First-principles data

amorphous Ga-Zn oxide (Ga:Zn = 1:2), Zn atom (bonded to 5 O; 3.78 Å from the defect) at interstitial H (charge -1; as a hydroxyl; nearest metals Ga at 2.3 Å, Zn at 2.4 Å, Ga at 2.6 Å, Ga at 2.7 Å and Zn at 2.8 Å)
functional: r²SCAN
remark: such values missed their lab check; a learned potential made the glass; it may ionize in a larger cell; metals trap two of the electrons, and in HSE06 such forms are almost never as stable as charge +1
quadrupole coupling C_Q of ⁶⁷Zn: 13.4 MHz
field-gradient asymmetry η: 0.46

In-Ga-Zn oxide (amorphous, 1:1:4 metal atomic ratio), Zn atom (bonded to 4 O; 3.98 Å from the defect) at an O vacancy (charge +2; the missing O was bonded to 4 Zn; nearest metals Zn at 1.9 Å, Zn at 2.0 Å, Zn at 2.2 Å, Zn at 2.5 Å and Zn at 3.4 Å)
functional: HSE06 on r²SCAN geometries
remark: such values missed their lab check; a learned potential made the glass; includes a lasting rearrangement of the glass
quadrupole coupling C_Q of ⁶⁷Zn: 50.2 MHz

low-density amorphous InGaZnO4 (5.53 g/cm³), Zn atom (bonded to 4 O; to 5 O without the defect; 3.52 Å from the defect) at two interstitial H from a split H2 (charge 0; as one H on metal and a hydroxyl; the metals nearest to either H are Zn at 1.7 Å, Zn at 1.7 Å, Zn at 2.3 Å, Ga at 2.4 Å and Ga at 2.6 Å)
functional: r²SCAN
remark: such values missed their lab check; a learned potential made the glass
quadrupole coupling C_Q of ⁶⁷Zn: -22.4 MHz
field-gradient asymmetry η: 0.68

amorphous oxide of Ga and Zn in the atomic ratio 1:5, Zn atom (bonded to 3 O; to 4 O without the defect; 1.79 Å from the defect) at an O vacancy (charge +2; the missing O was bonded to 1 Ga and 2 Zn; nearest metals Zn at 1.8 Å, Zn at 1.8 Å, Ga at 2.9 Å, Zn at 3.1 Å and Zn at 3.5 Å)
functional: LAK on r²SCAN geometries
remark: such values missed their lab check; a learned potential made the glass
quadrupole coupling C_Q of ⁶⁷Zn: 58.2 MHz